Simulation summary

Calculations on a surface Ir atom (bonded to 9 Ir, and to S of the adsorbate; 0.1 Å above the adsorbate-free surface's top heavy atom) beside intact adsorbed H2S on Ir(111) (clean surface) (θ = 0.98 nm⁻²) with r²SCAN on r²SCAN+rVV10 geometries (remark: at best metastable, as a reacted form is lower) yield a Bader charge of Ir (ground state) of -0.01 e and a Bader charge of Ir (with the core hole, counting its charge) of -0.16 e.